Calculated properties

RhAl (rhodium aluminide) (space group Pm-3m), γ-line for a rigid shift of 1/2[11-1] on the (112) plane / RPBE on r2SCAN geometries (remark: not checked against measurements) / GSFE at full slip (normal relaxation only): 1356 mJ/m²